Simulation summary

4H-silicon carbide, pair made of a Cl atom occupying a C lattice site and a Ga atom occupying a Si lattice site, lowest formation energy configuration for each q by HSE06 (remark: not checked against measurements) => (+1/0) charge transition level above the VBM at -1.5% hydrostatic volume change 2.457 eV, (+1/0) charge transition level above the VBM at +1.5% hydrostatic volume change 2.422 eV, thermodynamic transition level ε(+1/0) relative to the valence band maximum under -2% biaxial strain in the (001) plane 2.414 eV, thermodynamic transition level ε(+1/0) relative to the valence band maximum under +2% biaxial strain in the (001) plane 2.266 eV, (+1/0) charge transition level above the VBM at -1% strain under uniaxial stress along [100], most favorable defect orientation 2.368 eV, (+1/0) charge transition level above the VBM at +1% strain under uniaxial stress along [100], most favorable defect orientation 2.379 eV
ZrSiO4 (I41/amd), P on Si's site next to a vacancy of Zr, in its lowest form at each charge by HSE06 (remark: not checked against measurements) => (-1/-3) charge transition level above the VBM at -1.5% hydrostatic volume change 1.874 eV, (-1/-3) charge transition level above the VBM at +1.5% hydrostatic volume change 1.770 eV, thermodynamic transition level ε(-1/-3) relative to the valence band maximum under -2% biaxial strain in the (001) plane 1.926 eV, thermodynamic transition level ε(-1/-3) relative to the valence band maximum under +2% biaxial strain in the (001) plane 1.743 eV, (-1/-3) charge transition level above the VBM at -1% strain under uniaxial stress along [100], most favorable defect orientation 1.872 eV, (-1/-3) charge transition level above the VBM at +1% strain under uniaxial stress along [100], most favorable defect orientation 1.828 eV
gallium arsenide, pair made of a Cu atom occupying a Ga lattice site and a N atom occupying an As lattice site, lowest formation energy configuration for each q by HSE06 => (-1/-2) charge transition level above the VBM at -1.5% hydrostatic volume change 0.471 eV, (-1/-2) charge transition level above the VBM at +1.5% hydrostatic volume change 0.457 eV, defect level (-1/-2) above Ev with -2% biaxial strain in the (001) plane, in the energetically preferred orientation 0.457 eV, defect level (-1/-2) above Ev with +2% biaxial strain in the (001) plane, in the energetically preferred orientation 0.372 eV, (-1/-2) charge transition level above the VBM at -1% strain under uniaxial stress along [110], most favorable defect orientation 0.454 eV, (-1/-2) charge transition level above the VBM at +1% strain under uniaxial stress along [110], most favorable defect orientation 0.444 eV
monoclinic hafnium oxide, pair made of a W atom occupying a Hf lattice site and an Y atom occupying a Hf lattice site, lowest formation energy configuration for each q by HSE06 (remark: the supercell may bias an open shell's anisotropy; not checked against measurements) => (+1/0) charge transition level above the VBM at -1.5% hydrostatic volume change 3.078 eV, (+1/0) charge transition level above the VBM at +1.5% hydrostatic volume change 3.050 eV, thermodynamic transition level ε(+1/0) relative to the valence band maximum under -2% biaxial strain in the (001) plane 3.170 eV, thermodynamic transition level ε(+1/0) relative to the valence band maximum under +2% biaxial strain in the (001) plane 3.040 eV, Fermi level above EV at which the stable charge state changes between +1 and 0, at -1% strain under uniaxial stress along [100] 3.086 eV, Fermi level above EV at which the stable charge state changes between +1 and 0, at +1% strain under uniaxial stress along [100] 3.018 eV